| crystal | space group | system | functional | remark | result |
|---|---|---|---|---|---|
| pseudomorphic Os on bare cubic TaN(100) | - | - | DFT-PBEsol | the same calculation in r2SCAN+rVV10 missed its lab check on wetting; depends on the slab's thickness, as the crystal is unstable; a layer relaxed to another structure in this method; a soft, vacancy-free slab, unlike the real crystal; the slab's layers can slide, which moves energies by 0.2 eV | energy per atom to add ML 1, referenced to strain-free bulk metal (negative if wetting) 1.95 eV; formation energy of the first monolayer per unit area, from the bulk metal and the bare substrate 3.24 J/m²; first-layer binding energy per atom with respect to isolated gas-phase atoms (positive if bound) 7.51 eV |
| C at the Σ9 (114)[1-10] symmetric tilt grain boundary in bcc Mo | - | interstitial occupancy, solute areal density of 1.19×10¹⁴ cm⁻² | r2SCAN + Landauer transport | this method missed its lab check on pure metals' clean boundaries | RA_doped − RA_clean -0.015 fΩ m²; specific resistance 0.876 fΩ m²; average probability of electron reflection 51.9 %; ballistic Landauer conductance per unit area 0.5919 ×10¹⁵ S/m² |
| gaseous InCl2(OPh)⁺ | - | doublet, cation of: dichloro(phenoxo)indium | ωB97X-D3(BJ) | - | q_Hirshfeld(In) 0.82 e; minimum Hirshfeld charge on a single Cl atom -0.14 e; highest net charge on an individual chlorine atom from Hirshfeld population analysis -0.12 e; Hirshfeld charge on the phenoxo ligand 0.45 e; integrated spin density on the In atom (Hirshfeld partitioning) 0.01; Hirshfeld spin population ρ_spin of each Cl 0.00 |
| gas-phase reaction Cu(dmap)2 → Cu(dmap) + dmap | - | dmap: 1-dimethylamino-2-propoxo | a collision-limit estimate on ωB97M-V//PBE0-D3(BJ) | not checked against measurements | log10 of the upper-bound first-order rate constant (s⁻¹) in the high-pressure limit at 200 °C -17.9; log10 of the upper-bound first-order rate constant (s⁻¹) in the high-pressure limit at 300 °C -11.0; log10 of the upper-bound first-order rate constant (s⁻¹) in the high-pressure limit at 400 °C -6.2 |
| GaAs | F-43m | Mg_Ga at the As core of the 90° Shockley partial dislocation, Burgers vector 1/6⟨112⟩, line along ⟨110⟩, glide plane (111), core structure: glide set, with the double-period reconstruction, one defect per 16.0 Å of line | DFT-r2SCAN | - | d_min(Mg–X) in bulk, X = any neighboring atom, charge state -1 2.54 Å; q_Löwdin(Mg), bulk, defect charge -1 1.43 e |
| amorphous mixed oxide of indium, gallium and zinc in the atomic proportions 3:1:1 | - | O atom (bonded to 2 In and 1 Zn; 2.84 Å from the defect) at interstitial H (charge +1; as a hydroxyl; nearest metals Ga at 2.4 Å, Zn at 2.7 Å, Zn at 2.8 Å, Zn at 2.9 Å and Ga at 3.0 Å) | HSE06 on r2SCAN geometries | such values missed their lab check; a learned potential made the glass | ¹⁷O C_Q 5.69 MHz |
| amorphous mixed oxide of indium, gallium and zinc in the atomic proportions 1:3:6 | - | Zn atom (neighbours O at 1.94, 1.96, 1.97 and 2.13 Å; nearest metal Ga at 2.79 Å; 2.54 Å from the defect) at interstitial H (charge +1; as a hydroxyl; nearest metals Zn at 2.5 Å, Zn at 2.5 Å, Zn at 2.5 Å, In at 2.6 Å and Zn at 3.1 Å) | LAK ΔSCF on r2SCAN geometries | not checked against measurements; a learned potential made the glass; without the cell's charged background, about 0.2 eV higher per unit of positive charge | Zn 2p core-level shift (CLS) from the mean Zn binding energy in the pristine film 0.12 eV |
| amorphous InGaZnO4 | - | O atom (bonded to 2 Ga and 1 Zn; 2.66 Å from the defect) at interstitial H (charge -1; as H on metal; nearest metals Zn at 1.6 Å, In at 2.0 Å, Zn at 2.5 Å, Zn at 2.5 Å and Ga at 3.0 Å) | DFT-r2SCAN | not checked against measurements; a learned potential made the glass; usually not the lowest form at this charge; without the cell's charged background, about 0.2 eV higher per unit of positive charge; with the core hole its sign may differ | initial-state O 1s core-level binding energy shift relative to the O average in the defect-free film 0.31 eV; initial-state contribution to the O 1s binding energy shift, referenced to the same atom with no defect present -0.23 eV |
| substitutional Ag at a top-layer Al site of the Al/Sc-terminated Al3Sc(111) surface | - | - | rev-vdW-DF2 | - | vertical position of Ag above the clean surface's outermost atoms -0.23 Å; Ag off-centering distance 0.23 Å; shortest Ag–Al distance 2.84 Å; shortest Ag–Sc distance 2.92 Å; partial charge on Ag from Bader analysis -1.00 e; Δr_max (host atoms) 0.08 Å |
| C_i at the 52.2° Σ75 (3 -4 0)/(2 -11 10) asymmetric GB in RuAl (CsCl type) | - | rank 3 among 125 sites, lowest MLIP energy first, solute density 0.75 nm⁻² | PBEsol + Landauer transport | the same calculation in r2SCAN missed its lab check on pure metals' clean boundaries | RA_doped − RA_clean 0.101 fΩ m²; specific resistance 1.38 fΩ m²; 1 − T̄ for electrons incident from the (3 -4 0) grain (T̄ = mean transmission probability) 65.2 %; 1 − T̄ for electrons incident from the (2 -11 10) grain (T̄ = mean transmission probability) 65.4 %; ballistic Landauer conductance per unit area 0.4733 ×10¹⁵ S/m² |
| α-cristobalite SiO2(101) with 4.9 F per nm² | - | N atom (bonded to 2 C, and to Si of the surface) of intact adsorbed pyridine, coverage 0.61 per nm² | PBEsol ΔSCF on r2SCAN+rVV10 geometries | not checked against measurements | core-level N 1s binding-energy shift (relative to N bonded to 2 C in gaseous pyridine) 1.71 eV |
| α-ThSi2-type LaSi2 | I41/amd | (110) top surface, current along [1-10], single crystal with fully diffuse surfaces | r2SCAN + a Boltzmann size-effect model | not checked against measurements; its bulk resistivity comes from a calculation that missed its lab check | resistivity of a 5 nm wide square wire at 295 K 51.5 micro-ohm cm; resistivity of a 10 nm wide square wire at 295 K 36.2 micro-ohm cm; resistivity of a 20 nm wide square wire at 295 K 28.7 micro-ohm cm |
| an isolated pair of neutral Cr and Lu atoms | - | lowest electronic state found, relative to the separate atoms | scalar-relativistic CCSD(T) | not checked against measurements; less sure, as one determinant describes the pair poorly | V(r = 1.4 Å) 17.01 eV; V(r = 1.6 Å) 6.162 eV; V(r = 2 Å) 0.725 eV |
| gas-phase reaction MoOF4 + cyclo[NHSiH2NHSiH2] → MoO(NHSiH2NHSiH2F)F3 | - | second reactant: a molecular model of a silazane ring of two Si; surface modeled: silicon nitride | transition-state theory with Eckart tunneling on PW6B95-D3(BJ)//ωB97X-D3(BJ) | not checked against measurements; a structure keeps a stray imaginary mode; overstated, as the saddle lies below the reactants | log10 rate constant (cm3 molecule-1 s-1, 100 °C, high-P limit) -10.1; log10 rate constant (cm3 molecule-1 s-1, 200 °C, high-P limit) -11.0; log10 rate constant (cm3 molecule-1 s-1, 300 °C, high-P limit) -11.7; log10 rate constant (cm3 molecule-1 s-1, 400 °C, high-P limit) -12.1 |
| the gas-phase dissociation Al(EtCp)⁺ → Al + EtCp⁺ | - | - | ωB97M-V//ωB97X-D3(BJ) | not checked against measurements; a ground state's spin is unsure | fragmentation energy at 0 K 4.44 eV |
| hafnon (HfSiO4) | - | H_i-H_i, charge -2, C2 symmetry, local vibrational mode: the 3rd highest of 4, shared by the defect's H and H | DFT-r2SCAN | - | fraction of the mode's kinetic energy on one of the two H atoms of the defect 0.51; proportion of the vibrational mode's kinetic energy carried by the other atom of the defect's H pair 0.45; angle of the mode eigenvector to the crystallographic c axis at one of the defect's two hydrogen atoms 26 deg |
| amorphous mixed oxide of indium, gallium and zinc in the atomic proportions 4:2:3 | - | 13 O atoms (those within 4 Å of the defect) at an O vacancy holding one H (charge -1; as H on metal; the missing O was bonded to 1 In, 1 Ga and 1 Zn; nearest metals Ga at 1.4 Å, In at 1.8 Å, Zn at 2.2 Å, In at 3.2 Å and Zn at 3.3 Å) | DFT-r2SCAN | not checked against measurements; a learned potential made the glass; it may ionize in a larger cell; metals trap two of the electrons, and in HSE06 such forms are almost never as stable as charge +1; without the cell's charged background, about 0.2 eV higher per unit of positive charge | mean initial-state ΔE_B(O 1s) relative to the same atoms with no defect -0.10 eV |
| fcc Pt | - | Sc_Pt defect | RPBE | the same calculation in PBEsol missed its lab check | relaxation volume ΔV_rel 2.3 Å3; strain derivative of the formation energy under tensile biaxial strain in the (111) plane -25 meV/%; strain derivative of the defect formation energy under uniaxial tension along [100] -6 meV/% |
| In-Zn-O in the amorphous phase (In:Zn at. ratio 1:1) | - | Zn atom (bonded to 4 O at 1.96 to 2.07 Å), defect-free, melt-quenched sample 3 | DFT-r2SCAN | such values missed their lab check; a learned potential made the glass | ⁶⁷Zn C_Q 17.4 MHz; η_Q 0.33 |
| HfZrO4 | P-1 | C on O's site, an ordered alloy, on the 2i site with 1 Hf + 2 Zr + 1 O neighbours at a mean 2.20 Å | DFT-r2SCAN | - | nearest-neighbor C-O distance (charge state +6) 1.28 Å; C off-site displacement, q = +6 2.43 Å; nearest-neighbor C-O distance (charge state +4) 1.30 Å; C off-site displacement, q = +4 1.20 Å |
| AlCpCl2 adsorbed on Al-terminated γ-TiAl(110) | - | - | r2SCAN+rVV10//rev-vdW-DF2 | the same calculation in rev-vdW-DF2 missed its lab check on binding energies; the slab's lower magnetic state isn't used | ΔG of adsorption at 200 °C and a pressure of 10 Pa, harmonic adsorbate model -0.67 eV; ΔG of adsorption at 300 °C and a pressure of 10 Pa, harmonic adsorbate model -0.40 eV; ΔG of adsorption at 400 °C and a pressure of 10 Pa, harmonic adsorbate model -0.13 eV |
| β-Ga2O3 (C2/m) with Cl on 5.56% of the O sites (3.2×10²¹ cm⁻³) | - | periodic array of neutral dopants, site beside 3 Ga (1 of them tetrahedral), at the undoped r2SCAN lattice, no spin-orbit coupling | LAK on r2SCAN geometries | the same calculation in HSE06 missed its lab check | a-axis optical mass m*_opt (undoped host, rigid bands, same electron concentration) 0.614 m0; optical effective mass along b of the undoped host in the rigid-band approximation at the same electron concentration 0.578 m0; optical (conductivity) effective mass of electrons in the c* direction (undoped host, RBA, same carrier density) 0.570 m0 |
| gas-phase reaction SeHF → Se + HF | - | - | transition-state theory on ωB97M-V//PBE0-D3(BJ) | not checked against measurements; spin-contaminated; the products need a change of spin | log10 of the high-pressure-limit rate constant in s⁻¹ at 200 °C -9.3; log10 of the high-pressure-limit rate constant in s⁻¹ at 300 °C -5.3; log10 of the high-pressure-limit rate constant in s⁻¹ at 400 °C -2.5 |
| unsaturated bond on a Ga atom bonded to three N atoms, close to the interface of HfO2 on GaN(0001) | - | 0.7 Å into the GaN from interface 1, the Ga face, (0001), of GaN against HfO2, total charge 0, reaction: Ga• + H2 → Ga-H + H | DFT-HSE06 | one path at one site in one model; the end was held apart, and is no minimum; the released atom ends up bonded, not free; not checked against measurements | energy of reaction (final minus initial state) 0.87 eV |